First-principles data

Within r²SCAN+U, Ag3Ni2F7 in Immm is found to have a computed bandgap of 1.74 eV.
Within DFT (PBE), BaBi2F8 in R-3m is found to have a heat of formation of -2.75 eV/atom.
Within r2SCAN meta-GGA, Hf5Rh2In4 in Pbam is found to have a heat of formation of -0.56 eV/atom.
RbPbBr3 in Pnma was studied in r²SCAN+rVV10, where its computed bandgap equals 3.14 eV.
CrSbPo in Pca2_1 was studied in r²SCAN+rVV10, where its heat of formation equals -0.12 eV/atom.
Within r²SCAN+U+rVV10, CrTaO4 in Cmmm is found to have a maximum local magnetic moment of 2.44 Bohr magnetons, a net magnetization of 0.00 T and a min(E_non-FM) − EFM of -6 meV per magnetic atom.
NaLaO2 in Pnma was studied in r2SCAN meta-GGA, where its heat of formation equals -2.86 eV/atom.
Within r2SCAN meta-GGA, LiCdRe3N6 in R3 is found to have a heat of formation of -0.27 eV/atom.